Calculated properties

Q: What does r²SCAN give for Mg₂AlSn (P2₁/m, No. 11)?
A: The 3p-projected local density of states at the Fermi level per eV per aluminum atom is 0.34, the 5s-projected local density of states at the Fermi level per eV per tin atom is 0.040 and the 5p-projected local density of states at the Fermi level per eV per tin atom is 0.27.

Q: What does r²SCAN give for La₂MnC₄ (Ibam, No. 72)?
A: The 5d-projected local density of states at the Fermi level per eV per lanthanum atom is 0.31, the 4f-projected local density of states at the Fermi level per eV per lanthanum atom is 0.12, the 3d-projected local density of states at the Fermi level per eV per manganese atom is 0.79 and the 2p-projected local density of states at the Fermi level per eV per carbon atom is 0.22.

Q: What does r²SCAN give for Ba₂LaPd₄Sn₃ (P-4m2, No. 115)?
A: The 5d-projected local density of states at the Fermi level per eV per barium atom is 0.56, the 5d-projected local density of states at the Fermi level per eV per lanthanum atom is 0.64, the 4f-projected local density of states at the Fermi level per eV per lanthanum atom is 0.077, the 4d-projected local density of states at the Fermi level per eV per palladium atom is 0.22, the 5s-projected local density of states at the Fermi level per eV per tin atom is 0.037 and the 5p-projected local density of states at the Fermi level per eV per tin atom is 0.67.

Q: What does r²SCAN give for ScRhIr2B (P4/mmm)?
A: The 3d-projected local density of states at the Fermi level per eV per scandium atom is 0.030, the 4d-projected local density of states at the Fermi level per eV per rhodium atom is 0.92, the 5d-projected local density of states at the Fermi level per eV per iridium atom is 0.75 and the 2p-projected local density of states at the Fermi level per eV per boron atom is 0.017.

Q: What does r²SCAN give for Nb₂BeGe (P2₁/m, No. 11)?
A: The 4d-projected local density of states at the Fermi level per eV per niobium atom is 0.39, the 4s-projected local density of states at the Fermi level per eV per germanium atom is 0.003 and the 4p-projected local density of states at the Fermi level per eV per germanium atom is 0.038.

Task: estimate the r²SCAN result for Zr₂IrSi (P2₁/m, No. 11).
Answer: 4d-projected local density of states at the Fermi level per eV per zirconium atom 1.08, 5d-projected local density of states at the Fermi level per eV per iridium atom 0.42 and 3p-projected local density of states at the Fermi level per eV per silicon atom 0.37

Q: What does r²SCAN give for Ca₃Pt₃Ge (C2/m, No. 12)?
A: The 3d-projected local density of states at the Fermi level per eV per calcium atom is 0.23, the 5d-projected local density of states at the Fermi level per eV per platinum atom is 0.21, the 4s-projected local density of states at the Fermi level per eV per germanium atom is 0.065 and the 4p-projected local density of states at the Fermi level per eV per germanium atom is 0.58.

Q: What does r²SCAN give for SrAuZnGe₂ (I-4m2, No. 119)?
A: The 4d-projected local density of states at the Fermi level per eV per strontium atom is 0.24, the 5d-projected local density of states at the Fermi level per eV per gold atom is 0.091, the 3d-projected local density of states at the Fermi level per eV per zinc atom is 0.009, the 4s-projected local density of states at the Fermi level per eV per germanium atom is 0.029 and the 4p-projected local density of states at the Fermi level per eV per germanium atom is 0.29.

Q: What does r²SCAN give for Fe₆Ga (R-3m, No. 166)?
A: The 3d-projected local density of states at the Fermi level per eV per iron atom is 0.40, the 4s-projected local density of states at the Fermi level per eV per gallium atom is 0.044 and the 4p-projected local density of states at the Fermi level per eV per gallium atom is 0.23.

Task: estimate the r²SCAN result for WRuZn (P4/nmm).
Answer: 5d-projected local density of states at the Fermi level per eV per tungsten atom 0.39, 4d-projected local density of states at the Fermi level per eV per ruthenium atom 0.33 and 3d-projected local density of states at the Fermi level per eV per zinc atom 0.003

Task: estimate the r²SCAN result for Ni₄Ag₂Si₇ (C2/m, No. 12).
Answer: 3d-projected local density of states at the Fermi level per eV per nickel atom 0.13, 4d-projected local density of states at the Fermi level per eV per silver atom 0.034 and 3p-projected local density of states at the Fermi level per eV per silicon atom 0.13

Task: estimate the r²SCAN result for Sc₁₂Ni₆Si (Im-3, No. 204).
Answer: 3d-projected local density of states at the Fermi level per eV per scandium atom 1.29, 3d-projected local density of states at the Fermi level per eV per nickel atom 0.45 and 3p-projected local density of states at the Fermi level per eV per silicon atom 0.25

Q: What does r2SCAN+U give for Mn₃O₅F (C2/m, No. 12)?
A: The 3d-projected local density of states at the Fermi level per eV per manganese atom is 0.25, the 2p-projected local density of states at the Fermi level per eV per oxygen atom is 0.071 and the 2p-projected local density of states at the Fermi level per eV per fluorine atom is 0.061.

Task: estimate the r²SCAN result for MgAu₂Zn₄ (R-3m, No. 166).
Answer: 5d-projected local density of states at the Fermi level per eV per gold atom 0.049 and 3d-projected local density of states at the Fermi level per eV per zinc atom 0.005

Q: What does r²SCAN give for Ni₈Pt₂Ge (C2/m, No. 12)?
A: The 3d-projected local density of states at the Fermi level per eV per nickel atom is 1.09, the 5d-projected local density of states at the Fermi level per eV per platinum atom is 0.64, the 4s-projected local density of states at the Fermi level per eV per germanium atom is 0.076 and the 4p-projected local density of states at the Fermi level per eV per germanium atom is 0.23.

Q: What does r²SCAN give for Cr₂RhPt₉ (P4/mmm, No. 123)?
A: The 3d-projected local density of states at the Fermi level per eV per chromium atom is 1.35, the 4d-projected local density of states at the Fermi level per eV per rhodium atom is 1.41 and the 5d-projected local density of states at the Fermi level per eV per platinum atom is 1.16.